Computed values

The point defect W$_\text{Ga}$ in InGaZnO$_4$ (IGZO) (P2/m, monoclinic) (Ga and Zn ordered in rows, charge +1, spin 1, about Cs symmetry, nucleus: W with 5 O at 1.88 to 2.14 Å, part of the defect and with the most spin) was studied in DD-PBE0 on HSE06 geometries (remark: transition-metal guests' couplings missed their lab check; much of the isotropic part may be the PAW potential's error; the PAW potential made test molecules' isotropic parts too large; the orbital term is left out, and may be large; the isotropic part lacks core polarization), where its tungsten-183 isotropic HFCC equals -183 MHz.
Within HSE06, Mg on Hf's site next to W on Hf's site in monoclinic HfO2 (P21/c) (charge -1, spin 1/2, about C1 symmetry, nucleus: W with 7 O at 1.86 to 2.22 Å, part of the defect and with the most spin) (remark: transition-metal guests' couplings missed their lab check; much of the isotropic part may be the PAW potential's error; the PAW potential made test molecules' isotropic parts too large; the orbital term is left out, and may be large; the isotropic part lacks core polarization; in a test radical the isotropic part was over 25% off the all-electron value) is found to have a tungsten-183 isotropic HFCC of -172 MHz.